Calculated properties

We ran MACE-MPA-0 (machine-learned potential) on NaLaTi₂S₆ (#123) and found that its lowest optical phonon at the zone centre (negative if imaginary) is -106.5 cm⁻¹.
When GeSiAs₂Cl₂ (#5) is calculated with PBE+D3, the lowest optical phonon at the zone centre (negative if imaginary) is -26.71 cm⁻¹.
We ran DFT-PBE on a sheet of AgBP₂S₆ (biaxial strain ε∥ = +0.75%) and found that its lowest optical phonon at the zone centre (negative if imaginary) is 36.66 cm⁻¹.
We ran SevenNet-l3i5 (machine-learned potential) on In₄P₂AsSb (#25) and found that its lowest optical phonon at the zone centre (negative if imaginary) is 40.50 cm⁻¹.